Simulation summary

According to r2SCAN, a neutral B interstitial in MoN [Pm-3m] (24-atom cell) has a DOS near EF (about ±0.4 eV) of 0.429 states/eV per atom.